Computed values

According to r2SCAN ΔSCF on r2SCAN+rVV10 geometries, a Zr atom (in Cl3Zr; bonded to 3 Cl, and to 2 O of the surface) of the adsorbed product of the step O-SiMe3* + ZrCl4 → O-ZrCl3* + SiMe3Cl (earlier: SiMe3(NMe2) binds at O-H and loses NMe2 as HNMe2) on α-cristobalite SiO2(101) with 4.9 single silanols per nm² (coverage 0.61 per nm²) (remark: its lab check passed, but had no case like this; its calibration, in a metal, may not carry over; the product may have lower forms; less sure for a transition metal in a compound) has a core-level Zr 3d5/2 binding energy (from the vacuum level of the adsorbate-free surface, calibrated to one measured line) of 188.46 eV.